* V_O in amorphous In-Ga-Zn-O (In:Ga:Zn = 3:1:2 at. ratio): HSE06 (relaxed in HSE06) + transition-state theory with r²SCAN prefactors (remark: a learned potential made the glass; not checked against measurements) standard deviation over samples of the activation energy of the defect's diffusivity at charge +2, 100 to 400 °C 0.23 eV
* an O vacancy in amorphous In-Ga-Zn oxide (In:Ga:Zn = 2:1:1): HSE06 + transition-state theory with r²SCAN prefactors (remark: a learned potential made the glass; not checked against measurements) standard deviation over samples of the activation energy of the defect's diffusivity at charge +2, 100 to 400 °C 0.18 eV